Calculated properties

We ran PET-MAD-S 1.6 (machine-learned potential) on La2C2N4ClF [Pm, monoclinic] and found that its formation energy per atom is -1.68 eV/atom.

We ran MACE-MPA-0 (machine-learned potential) on CaIrGa6 [P4/mmm, tetragonal] (remark: without LO-TO splitting) and found that its maximum zone-center phonon frequency (no LO-TO splitting) is 235 cm-1.

We ran MACE-MPA-0 (machine-learned potential) on Zr3Ni3Al2Ga [Amm2, orthorhombic] and found that its formation energy per atom is -0.65 eV/atom.

When unstrained Fe3Al (phase not stated) is measured, the ordered moment is 1.46 μB (for Fe, Fe_A site, simple-cubic sublattice, neutron diffraction). We ran OFR2 on Fe3Al [I4/mmm, tetragonal] (-3% biaxial strain in the (001) plane) and found that its average DOS within approximately ±0.2 eV of the Fermi level is 0.744 states/eV per atom, its spin polarization ratio near the Fermi energy is -57.03 % and its max. atomic spin moment ms is 2.324 Bohr magnetons.

In experiments on Sb (amorphous), the band gap is 0.1 eV. When Sb [P4/mmm, tetragonal] is calculated with HSE03, the theoretical band gap is 0.00 eV.

We ran DFT (PBEsol) on Au5Cd [P-62m] and found that its formation energy per atom is -0.10 eV/atom.

We ran HSE06 hybrid DFT on Li3AgI4 [Fmm2, orthorhombic] and found that its theoretical band gap is 4.37 eV.

We ran DFT (PBEsol) on MgBe3Te4 [P-43m, cubic] and found that its elastic stiffness c44 is 32.23 GPa, its isotropic Poisson ratio (VRH) is 0.285, its longitudinal wave speed cL in a polycrystal is 4.323 km/s, its S-wave velocity of the polycrystalline material is 2.369 km/s and its elastic Debye temperature θD is 269.7 K.

When Y3CuS6 [P-1, triclinic] is calculated with TPSSh, the theoretical band gap is 0.63 eV.

When SrOsF6 [R-3m] (on the lattice of BaOsF6) is calculated with DFT (PBEsol), the theoretical band gap is 0.00 eV.

We ran DFT-LDA on C3Cl3N3 [C2/c, monoclinic] and found that its orientationally averaged effective hole mass (harmonic average) is 2.022 m₀.

When NbPdSi [Pnma, orthorhombic] (+2.4% biaxial strain in the (010) plane, other dimensions held) is calculated with optB88-vdW, the average DOS within approximately ±0.4 eV of the Fermi level is 0.586 states/eV per atom.

We ran DFT (PBEsol) on UBC [Cmcm] (+1.6% biaxial strain in the (001) plane) and found that its average DOS within approximately ±0.2 eV of the Fermi level is 1.185 states/eV per atom, its strain energy is 8.752 meV atom⁻¹ and its average in-plane stress (tensile positive) is 7.243 GPa.

When NbW2Mo4 [C2/m, monoclinic] is calculated with r2SCAN meta-GGA, the lattice parameter a is 18.27 Å, the b is 4.494 Å, the c-axis lattice parameter is 2.752 Å, the density is 12.48 g/cm^3, the mean nearest-neighbour distance is 2.725 Å and the angle between the a and c axes of the conventional cell is 95.74 degrees.

We ran HSE06 hybrid DFT on AuSb3O6 [P2/m, monoclinic] (at 10 GPa) and found that its theoretical band gap is 1.51 eV.

We ran HSE06 hybrid DFT on ZrTa3C4 [Pm-3m, cubic] and found that its average DOS within approximately ±0.2 eV of the Fermi level is 0.221 states/eV per atom.